Calculated properties

compound & space group & case & theory & remark & change in the rigid work of separation per B atom (from the pure crystal's) [eV] & peak traction (in rigid separation) [GPa] & relative change in the peak traction (from the pure crystal's) [%] \\
\hline
GaN (gallium mononitride) & P63mc & cleavage fracture on a (10-10) plane decorated with B_Ga substitutional defects, wurtzite structure, 1.51 B per nm² or 1 per 4 primitive cells of the plane, neutral cell, cut between atomic planes 1.84 Å apart, with Ga and N outermost on both sides & r²SCAN & not checked against measurements & 0.20 & 38.2 & 2.2 \\